Simulation summary

Crystal & Space group & Method & Result \\
\hline
IrAu$_2$Sn$_4$ & C2/m, #12 & r²SCAN & resistivity–mean free path product along the worst axis 24.4 ×10⁻¹⁶ Ω m² \\
KTlHg$_2$Cl$_6$ & C2/c, #15 & r2SCAN+rVV10 & mean atomic volume 28.4 Å3/atom \\
Na$_3$PaO$_4$ & Fmmm, #69 & r²SCAN & calculated E$_{gap}$ 3.38 eV \\
double perovskite Ba$_2$ErSbO$_6$ & - & r²SCAN & mean atoms-in-molecules (AIM) basin volume for Ba 22.5 Å3; mean atoms-in-molecules (AIM) basin volume for Er 12.0 Å3; mean atoms-in-molecules (AIM) basin volume for Sb 8.7 Å3; mean atoms-in-molecules (AIM) basin volume for O 13.7 Å3 \\